First-principles data

r²SCAN+SOC run on NaAu3TiTe4 in P-43m, cubic finished: calculated smallest direct gap = 1.311 eV
hybrid DFT (HSE06) run on Cs2KYBr6 in Fm-3m, +2.4% biaxial strain in the (001) plane finished: calculated smallest direct gap = 5.353 eV, energy relative to the unstrained cell = 4.555 meV/atom, mean in-plane stress, positive in tension = 0.702 GPa
DFT (LDA) run on delafossite silver aluminate in R-3m, rhombohedral, -0.8% [1-100] uniaxial strain finished: calculated smallest direct gap = 2.785 eV
hybrid DFT (HSE06) run on ZnSnGePAs in P1, triclinic finished: calculated smallest direct gap = 0.648 eV